Computed values

Calculations on Nb3WSi2 (C2, No. 5) with PET-MAD-S 1.6 (machine-learned potential) yield a lowest q = 0 optical phonon frequency ν_opt (minus sign if imaginary) of 106.9 cm-1.
With DFT-PBEsol, we obtain for Cd2SSe (P3m1) (+2.25% biaxial strain in the (0001) plane) a lowest q = 0 optical phonon frequency ν_opt (minus sign if imaginary) of 38.34 cm-1.